* monoclinic BiBa2KO (space group P2/m): RS-DDH calculated widest gap in the density of states around E_F 0.742 eV, calculated HOMO-LUMO gap 0.742 eV
* monoclinic Fe4Cs7F15 (space group P21/c), Fe-site Al (site 1 of 2), 1 out of 8: PBE0 (remark: doubtful) calculated widest gap in the density of states around E_F 1.941 eV